crystal & symmetry & system & theory & remark & result \\
\hline
α-Al2O3 & R-3c, rhombohedral & germanium–vacancy complex (Ge_Al–V_O), overall spin moment 1 μB when the defect charge is +2, 0 μB when it is +1 & r²SCAN & one charge is never the lowest (negative U); this method missed its lab check & E(+/2+) - E_VBM 1.46 eV; E_CBM - E(+/2+) 5.69 eV \\
dissociation of adsorbed CH3CH2I into adsorbed CH2CH2I and H on F-precovered Ru(0001) (11.8 F atoms per nm²) & - & surface cell area 1.02 nm² & RPBE//rev-vdW-DF2 & the barrier may be far too high, as the path may not begin at the reactant's lowest pose & E_a from the adsorbed reactant 2.69 eV; E_a of the reverse step, with the products adsorbed apart as the reference 0.20 eV; apparent activation barrier, referenced to the gas-phase reactant 2.44 eV \\
freestanding (100) film of cubic-phase CeO2 (fluorite, space group Fm-3m) with a thickness of 6 cation layers & - & in-plane lattice constants optimized, areas taken before relaxation, unpassivated & HSE06 on r2SCAN+rVV10 geometries & not checked against measurements; the k-mesh can miss a band edge & average bulk-based EA of the two surfaces 4.96 eV \\
initially bare NbN(100) after replacing 1.3 N per nm² with O & - & 0.78 nm² surface cell & r2SCAN+rVV10 & a rebuilt layer, which a real surface needn't reach & mean net atomic charge (Bader) of added O with 1 Nb neighbours -0.94 e; mean O-Nb bond length for added oxygen bonded to 1 Nb 1.709 angstrom \\
individual Co adatom on Ir(111) at +3% (tensile) in-plane biaxial strain & - & - & r2SCAN+rVV10 & - & d(ad–Ir), shortest, most stable site 2.41 angstrom; vertical adatom height in the most favourable adsorption site, referenced to the clean surface's outermost atom 1.67 angstrom; Bader charge at the lowest-energy site 0.47 e; absolute Hirshfeld spin moment of the adatom at its most stable site 2.30 μB; ΔE(hcp − fcc) -0.122 eV \\
Si–O scission (cluster: Si(CH3)F2-OSiH3, model for: low-k SiCOH, etchant: aq. HF with H3O⁺) & - & explicit solvation by 3 extra waters, 1 molar etchant in preassociated form, associative channel & r2SCAN-D4/SMD//B3LYP-D4 & this method missed its lab check & Gibbs energy of activation at 25 °C taken as the largest increase from the reactants or any preceding minimum 63.9 kJ/mol; common logarithm of the transition-state theory (TST) rate per bond per second with 1 molar pre-associated etchant at 25 °C 1.6 \\
rearranged form of bare monoclinic ZrO2(001), after replacing 2.8 O per nm² by 2 Br each & - & removal of one surface atom as ZrBr4(g), 1.07 nm² cell & RPBE//r2SCAN+rVV10 & not checked against measurements; a rebuilt layer, which a real surface needn't reach; an upper bound & removal energy at the easiest site found, with any ligands taken from the surface 1.26 eV \\
Gd-doped polar orthorhombic HfO2 (Pca2₁) with Gd on 6.25% of cation sites and charge-compensating vacancies on 1.56% of O sites & - & in-plane lattice fixed to the polar phase's (001) plane at +3% biaxial strain, most stable orientation of this phase, one Hf30Gd2O63 special quasirandom structure & r2SCAN+rVV10 & - & effective coordination number of Gd 6.3; average bond length of Gd 2.310 angstrom; effective coordination number of Hf 6.4; average bond length of Hf 2.134 angstrom; effective coordination number of O 3.2; average bond length of O 2.141 angstrom \\